Computed values

crystal  space group  method  r2SCAN-calculated ε$_{inf}$
In$_{2}$Li$_{2}$O$_{16}$TeW$_{3}$  P2  r²SCAN  4.22